DFT results

Q: What does derived from HSE06, and from the study of doping limits (r2SCAN+rVV10, against HSE06's band edges) give for stannite Cu$_{2}$ZnGeSe$_{4}$?
A: The energy difference between the n-type and p-type doping limits is 0.46 eV.

Task: estimate the derived from HSE06, and from the study of doping limits (r2SCAN, against HSE06's band edges) result for Y$_{3}$InO$_{6}$ (space group R-3).
Answer: energy difference between the n-type and p-type doping limits 3.67 eV